Within r2SCAN, NaCu<sub>5</sub>V<sub>2</sub>S<sub>8</sub>(001) [P-42m] is found to have a valence band maximum below the vacuum level of 4.09 eV.

Within r2SCAN, a (101)-oriented surface of RuS<sub>2</sub> (ruthenium disulphide) [Pnnm] is found to have a valence band maximum below the vacuum level of 4.86 eV.

The (210) surface of TlBa2NbO6 [Fm-3m] was studied in r2SCAN, where its valence band maximum below the vacuum level equals 5.30 eV.

Within r2SCAN, CaRh<sub>2</sub>O<sub>4</sub>(100) [Fd-3m] is found to have a valence band maximum below the vacuum level of 4.06 eV.

The (010) surface of NdLuSc2O6 [Pmn21] was studied in r2SCAN (remark: 4f levels left out), where its valence band maximum below the vacuum level equals 6.29 eV.

LiLuTaN<sub>3</sub>(10-1) [C2] was studied in r2SCAN, where its valence band maximum below the vacuum level equals 4.13 eV.

ordered Ga<sub>0.5</sub>Al<sub>0.5</sub>Sb<sub>0.75</sub>As<sub>0.25</sub>(101) [C2] was studied in r2SCAN, where its valence band maximum below the vacuum level equals 5.04 eV.

Within r2SCAN, a (110)-oriented surface of FeF<sub>4</sub> (iron(IV) fluoride) [I4<sub>1</sub>md] is found to have a valence band maximum below the vacuum level of 9.54 eV.